DFT results

r2SCAN+rVV10 run on LiLu2CuSe4 (P2/m) finished: density = 6.98 g/cm³, energy above competing phases = 4 meV/atom, cohesive energy = 4.84 eV/atom
r2SCAN+U run on Al2VO4 (Pmma) finished: density = 4.07 g/cm³, energy above competing phases = 13 meV/atom
r2SCAN+rVV10 run on AcCuTeSe (P2_1/c) finished: density = 7.80 g/cm³, energy above competing phases = 6 meV/atom, cohesive energy = 4.72 eV/atom
r²SCAN run on LiTaNb2 (Cmme) finished: density = 8.46 g/cm³, energy above competing phases = 95 meV/atom, cohesive energy = 5.51 eV/atom, states at Fermi level = 1.04 per eV per atom
r²SCAN run on ordered Ti3In0.5Ga0.5 (Cmmm) finished: density = 5.66 g/cm³, energy above competing phases = 23 meV/atom, cohesive energy = 4.42 eV/atom, states at Fermi level = 0.62 per eV per atom
r²SCAN run on Rh2TlAl (P4/mmm) finished: density = 11.73 g/cm³, energy above competing phases = 77 meV/atom, cohesive energy = 4.65 eV/atom, states at Fermi level = 0.32 per eV per atom
r²SCAN run on TaNb3Co2Si4 (Pmm2) finished: density = 8.20 g/cm³, energy above competing phases = 8 meV/atom, cohesive energy = 6.21 eV/atom, states at Fermi level = 0.58 per eV per atom
r²SCAN run on Ra3Ge4Se (I4/mcm) finished: density = 6.37 g/cm³, energy above competing phases = -18 meV/atom, cohesive energy = 3.79 eV/atom
r²SCAN run on alpha-Cs2MoO4 finished: density = 4.35 g/cm³, energy above competing phases = -165 meV/atom, cohesive energy = 4.91 eV/atom; vs experimental value: density 4.38 g/cm³ (orthorhombic, 298 K)
r2SCAN+rVV10 run on Na4Mo3As3H (P6_3/m) finished: density = 4.70 g/cm³, energy above competing phases = 60 meV/atom, cohesive energy = 3.42 eV/atom
r2SCAN+U run on Mn4Ta2O9 (P-3c1) finished: density = 6.84 g/cm³; vs experimental value: density 6.81 g/cm³ (hexagonal, Mn4Nb2O9 type, X-ray density)
r2SCAN+U run on V2Mo3O12 (C2/c) finished: density = 3.31 g/cm³, energy above competing phases = 29 meV/atom
r2SCAN+rVV10 run on NiPdP4 (P-1) finished: density = 5.13 g/cm³, energy above competing phases = 27 meV/atom, cohesive energy = 4.37 eV/atom
r²SCAN run on Sc3Zr2CN4 (R-3m) finished: density = 5.39 g/cm³, energy above competing phases = 12 meV/atom, cohesive energy = 6.95 eV/atom, states at Fermi level = 0.12 per eV per atom
r2SCAN+rVV10 run on LiTlBaMgCrO4(PO4)2 (P-3) finished: density = 4.80 g/cm³, cohesive energy = 5.16 eV/atom
r²SCAN run on Sc2HfO5 (P-1) finished: density = 6.24 g/cm³, energy above competing phases = 26 meV/atom, cohesive energy = 7.39 eV/atom
r2SCAN+rVV10 run on HgCd3Te2Se2 (Pmn21) finished: density = 6.27 g/cm³, energy above competing phases = 32 meV/atom, cohesive energy = 2.39 eV/atom
r2SCAN+U run on SrFeO3 (R3m) finished: density = 5.24 g/cm³, energy above competing phases = 39 meV/atom; vs experimental value: SrFeO3 (perovskite, Pm-3m): density 5.488 g/cm³ (from unit-cell volume)
r²SCAN run on Sm3Os4Ge13 (Pm-3n) finished: density = 9.56 g/cm³, energy above competing phases = 43 meV/atom, states at Fermi level = 0.38 per eV per atom
HSE run on CaBe15Se16 (P-3m1) finished: density = 4.69 g/cm³, energy above competing phases = 545 meV/atom
r²SCAN run on Cu2Mo4O13 (P-1) finished: density = 4.59 g/cm³, energy above competing phases = 12 meV/atom, cohesive energy = 5.36 eV/atom
r²SCAN run on Zr3Ti6SbO20 (P2) finished: density = 5.15 g/cm³, energy above competing phases = 26 meV/atom
r2SCAN+rVV10 run on InTa3S6 (R32) finished: density = 6.40 g/cm³, cohesive energy = 5.76 eV/atom, states at Fermi level = 0.415 per eV per atom
r²SCAN run on Mn2AlC (P-3m1) finished: density = 5.40 g/cm³, cohesive energy = 4.49 eV/atom, states at Fermi level = 0.391 per eV per atom